Computed values

- Co₃Zr₃Ge₂As (#189): r²SCAN largest site-resolved magnetic moment 1.34 μB, magnetization 0.00 T, magnitude of the spin polarisation P at the Fermi energy 0.00 %, energy of the lowest non-ferromagnetic order relative to the ferromagnetic state -43 meV per magnetic atom
- CoMn₂Si₃ (#143): r²SCAN (remark: the magnetic order is undecided) largest site-resolved magnetic moment 2.42 μB, energy of the lowest non-ferromagnetic order relative to the ferromagnetic state 4 meV per magnetic atom
- YBa₃N₃ (#1): r²SCAN (remark: the magnetic order is undecided) largest site-resolved magnetic moment 0.25 μB, magnetization 0.01 T, magnitude of the spin polarisation P at the Fermi energy 6 %, energy of the lowest non-ferromagnetic order relative to the ferromagnetic state -4 meV per magnetic atom
- CoMnAsF (#129): r2SCAN+rVV10 (remark: the magnetic order is undecided) largest site-resolved magnetic moment 4.37 μB, magnetization 0.00 T, magnitude of the spin polarisation P at the Fermi energy 0.00 %, energy of the lowest non-ferromagnetic order relative to the ferromagnetic state -39 meV per magnetic atom
- Sc2Mg3Co3 (R-3m): r²SCAN largest site-resolved magnetic moment 1.45 μB, magnetization 0.15 T, magnitude of the spin polarisation P at the Fermi energy 19 %, energy of the lowest non-ferromagnetic order relative to the ferromagnetic state 19 meV per magnetic atom
- MoSr₃Te₅ (#38): r²SCAN (remark: the magnetic order is undecided) largest site-resolved magnetic moment 1.46 μB, magnetization 0.00 T, magnitude of the spin polarisation P at the Fermi energy 0.00 %
- RhMo₄B₄ (#115): r²SCAN (remark: the magnetic order is undecided) largest site-resolved magnetic moment 0.62 μB, magnetization 0.12 T, magnitude of the spin polarisation P at the Fermi energy 7 %, energy of the lowest non-ferromagnetic order relative to the ferromagnetic state 1 meV per magnetic atom
- CrMoP₂ (#187): r²SCAN largest site-resolved magnetic moment 2.29 μB, magnetization 0.00 T, magnitude of the spin polarisation P at the Fermi energy 0.00 %, energy of the lowest non-ferromagnetic order relative to the ferromagnetic state -31 meV per magnetic atom